DFT results

HSE06 ΔSCF on r²SCAN geometries run on monoclinic indium gallium zinc oxide in No. 10, F interstitial adjacent to a H interstitial (F_{i}–H_{i}), Ga and Zn ordered in rows, charge 0, atom: F with 1 Ga at 1.93 Å, 2 Zn at 1.99 to 2.04 Å and 3 O at 2.24 to 2.32 Å, part of the defect (remark: such values missed their lab check, which had only other elements) finished: F 1s BE shift referenced to the fluorine-on-oxygen defect with charge +1 = -1.47 eV